Q: What does MACE-MPA-0 (machine-learned potential) give for tetragonal Ag$_2$ZnIn (space group I$\bar{4}$m2, no. 119) (remark: without LO-TO splitting)?
A: The maximum zone-center phonon frequency (no LO-TO splitting) is 135 1/cm.

Q: What does r²SCAN give for tetragonal HfPtNi$_2$ (space group P4/mmm, no. 123) (using the HfPtPd$_2$ cell parameters) (remark: without LO-TO splitting)?
A: The maximum zone-center phonon frequency (no LO-TO splitting) is 157 1/cm.

Q: What does HSE06 give for hexagonal W$_2$AlC (space group P6$_3$/mmc, no. 194) (remark: without LO-TO splitting)?
A: The maximum zone-center phonon frequency (no LO-TO splitting) is 711 1/cm.

Q: What does GFN1-xTB (tight binding) give for hexagonal ordered W$_{0.5}$Mo$_{0.5}$S$_2$ (space group P$\bar{6}$m2, no. 187) (-3% [11$\bar{2}$0] uniaxial strain) (remark: doubtful: it relaxed to a cell whose proportions differ from the given one's by over 8%; without LO-TO splitting)?
A: The maximum zone-center phonon frequency (no LO-TO splitting) is 453 1/cm.

Q: What does PBEsol give for hexagonal VAuAl (space group P6$_3$/mmc, no. 194) (remark: not the ground state; without LO-TO splitting)?
A: The maximum zone-center phonon frequency (no LO-TO splitting) is 322 1/cm.

Q: What does SevenNet-l3i5 (machine-learned potential) give for MgZn2As2 (space group P-3m1) (on the lattice of MgZn2P2) (remark: without LO-TO splitting)?
A: The maximum zone-center phonon frequency (no LO-TO splitting) is 226 1/cm.

Task: estimate the HSE06 result for tetragonal LaLuCu$_2$O$_2$Te$_2$ (space group P4mm, no. 99) (using the LaLuCu$_2$O$_2$Se$_2$ cell parameters) (remark: without LO-TO splitting).
Answer: maximum zone-center phonon frequency (no LO-TO splitting) 500 1/cm

Task: estimate the r²SCAN result for cubic CaCu$_4$In (space group F$\bar{4}$3m, no. 216) (-1.5% [001] uniaxial strain) (remark: without LO-TO splitting).
Answer: maximum zone-center phonon frequency (no LO-TO splitting) 252 1/cm

Task: estimate the PBEsol result for tetragonal Al$_4$Pb (space group I4/m, no. 87) (remark: without LO-TO splitting).
Answer: maximum zone-center phonon frequency (no LO-TO splitting) 261 1/cm

Q: What does PBEsol give for rhombohedral ZnIn$_4$P$_4$S (space group R3m, no. 160) (remark: without LO-TO splitting)?
A: The maximum zone-center phonon frequency (no LO-TO splitting) is 354 1/cm.

Q: What does PBEsol give for Hf3Pb (space group Pm-3m) (remark: without LO-TO splitting)?
A: The maximum zone-center phonon frequency (no LO-TO splitting) is 141 1/cm.

Q: What does PBEsol give for ZnAlSbTe (space group R3m) (-1% uniaxial strain along [1-100]) (remark: without LO-TO splitting)?
A: The maximum zone-center phonon frequency (no LO-TO splitting) is 321 1/cm.

Q: What does MACE-MPA-0+D3(BJ) (machine-learned potential) give for monoclinic Cs$_2$PbZn$_2$Se$_4$ (space group C2/m, no. 12) (remark: without LO-TO splitting)?
A: The maximum zone-center phonon frequency (no LO-TO splitting) is 210 1/cm.

Task: estimate the PBEsol result for cubic Sc$_3$GaPb (space group Pm$\bar{3}$m, no. 221) (remark: without LO-TO splitting).
Answer: maximum zone-center phonon frequency (no LO-TO splitting) 353 1/cm

Q: What does PBEsol give for monoclinic ordered Cd$_{0.4}$Hg$_{0.4}$Zn$_{0.2}$S (space group Cm, no. 8) (remark: without LO-TO splitting)?
A: The maximum zone-center phonon frequency (no LO-TO splitting) is 307 1/cm.

Task: estimate the PET-MAD-S 1.6 (machine-learned potential) result for orthorhombic MgCdHgSe$_3$ (space group Imm2, no. 44) (remark: without LO-TO splitting).
Answer: maximum zone-center phonon frequency (no LO-TO splitting) 288 1/cm

Task: estimate the r²SCAN result for tetragonal CdRu$_2$Al$_3$ (space group P4/mmm, no. 123) (remark: without LO-TO splitting).
Answer: maximum zone-center phonon frequency (no LO-TO splitting) 418 1/cm

Task: estimate the r²SCAN result for tetragonal ordered Hf$_{0.5}$Zr$_{0.5}$O$_2$ (space group P$\bar{4}$m2, no. 115) (under an applied pressure of 10 GPa) (remark: without LO-TO splitting).
Answer: maximum zone-center phonon frequency (no LO-TO splitting) 704 1/cm

Task: estimate the r²SCAN result for trigonal Nb$_2$C (space group P$\bar{3}$m1, no. 164) (+2.4% isotropic strain within the (10$\bar{1}$0) plane) (remark: without LO-TO splitting).
Answer: maximum zone-center phonon frequency (no LO-TO splitting) 631 1/cm

Q: What does WC give for orthorhombic AgSn$_4$ (space group Ccce, no. 68) (remark: without LO-TO splitting)?
A: The maximum zone-center phonon frequency (no LO-TO splitting) is 152 1/cm.

Q: What does r²SCAN give for monoclinic SrPbMgO$_2$ICl (space group Cm, no. 8) (remark: without LO-TO splitting)?
A: The maximum zone-center phonon frequency (no LO-TO splitting) is 602 1/cm.

Task: estimate the BEEF-vdW result for TiNbWAl (space group P4mm) (remark: without LO-TO splitting).
Answer: maximum zone-center phonon frequency (no LO-TO splitting) 306 1/cm

Q: What does r²SCAN give for orthorhombic Mg$_4$Sc$_4$ZnAg (space group Cmmm, no. 65) (remark: without LO-TO splitting)?
A: The maximum zone-center phonon frequency (no LO-TO splitting) is 263 1/cm.

Task: estimate the HSE06 result for tetragonal ScAu$_4$ (space group I4/m, no. 87) (remark: without LO-TO splitting).
Answer: maximum zone-center phonon frequency (no LO-TO splitting) 216 1/cm